Simulation summary

cristobalite-type BPO₄ in #82, gap: G0W0
functional: the Bethe-Salpeter equation (on r2SCAN's bands, from G0W0's gap)
calculated excitation energy of the lowest bright exciton (using the G0W0 quasiparticle gap): 10.80 eV